DFT results

Task: estimate the HSE06 result for monoclinic K3BP2 (C2/c).
Answer: electronic permittivity 4.03, refractive index 2.01, birefringence 0.475, reflectance below the gap 0.112 and electronic polarisability 20.4 Å³ per formula unit